DFT results

According to LDA, triclinic Ba$_2$CuAgO$_8$ (P1) has an enthalpy of mixing ΔH$_{mix}$ from the P$\bar{1}$ end members BaCuO$_4$ and BaAgO$_4$ of 4.463 meV per atom.
At the HSE06 level, trigonal In$_2$Al$_4$P$_5$As (P3m1) (fixed Ga$_2$Al$_4$P$_5$As cell) shows a calculated lowest direct bandgap of 2.836 eV.
At the BEEF-vdW level, cubic MgAgSn (F$\bar{4}$3m) shows a calculated electronic band gap of 0.00 eV.
At the AM05 level, rhombohedral InAsSnS (R3m) shows a DOS within ~0.2 eV of E$_F$ of 0.153 states/eV per atom and a ⟨v$_F$⟩ of 4.565 10⁵ m/s.
At the MACE-MPA-0 (machine-learned potential) level, In4AuAs5 (Imm2) shows a polycrystalline shear modulus in the Voigt-Reuss-Hill approximation of 19.40 GPa, a polycrystalline Young's modulus (Hill) of 51.94 GPa, a maximum zone-centre vibrational frequency of the computational cell of 211.2 cm^-1, an isotropic Poisson ratio (VRH) of 0.338, a polycrystalline P-wave velocity of 3.662 km s⁻¹ and an isotropic aggregate V$_S$ of 1.810 km s⁻¹.
According to HSE06, tetragonal Sc$_2$LaCu (P4mm) (remark: without LO-TO splitting) has a maximum zone-center phonon frequency (no LO-TO splitting) of 212 cm^-1.
At the PET-OMAD-S+D3(BJ) (machine-learned potential) level, B4P2AsSb (Amm2) shows a bulk elastic modulus of 143 GPa.
According to MACE-MPA-0 (machine-learned potential), orthorhombic Tl$_2$Au$_2$Se$_3$S (Amm2) has a volume per atom of 29.5 Å3/atom.